rev-vdW-DF2 gives Rh(EtCp) adsorbed on Rh(211) a shortest bond from adsorbate Rh to surface Rh of 2.54 Å, a shortest bond from adsorbate C to surface Rh of 2.17 Å, a longest C-C bond length within the adsorbate of 1.53 Å and a Rh-C bond length within the adsorbate of 2.09 Å.